YVNi [P-4m2] by r²SCAN => magnetization M 0.00 μB per atom
Be3Sb2P4 [P21/m] by r2SCAN+rVV10 => volume per atom 19.4 Å^3/atom
AlSiNSeF2 [P21/c] by r2SCAN+rVV10 => density 3.45 g/cc, energy above the convex hull of competing phases 96 meV per atom, cohesive energy per atom 5.21 eV/atom
Sn3O5 [Pmn21] by r2SCAN+rVV10 => formation energy per atom -1.80 eV/atom
FeB3 [P21/m] by r²SCAN => density 5.08 g/cc, energy above the convex hull of competing phases 36 meV per atom, cohesive energy per atom 5.91 eV/atom, N(EF) 0.04 per eV per atom
ScGa5As [P1] by r²SCAN => formation energy per atom -0.33 eV/atom
PaSc3Ir3PtSb3Te [R3m], (11-20)-oriented surface by r²SCAN => specific surface energy 1.40 J m-2
Ta9N8 [P-6m2] by r²SCAN => shear elastic modulus 122 GPa, modulus of elasticity in tension 326 GPa
rhombohedral LaAlO3 [R-3c] by an optimally tuned hybrid (PBE-based, with a spin-orbit correction) => computed Eg^dir − Eg (optimally tuned hybrid) 0.02 eV
NdNiO2 [P4/mmm] by r²SCAN => shear elastic modulus 82 GPa, modulus of elasticity in tension 211 GPa
Ta7Si [Cmcm] by r²SCAN => magnetization M 0.00 μB per atom
Cu2Cd2O5 [P42/m] by r²SCAN => volume per atom 11.7 Å^3/atom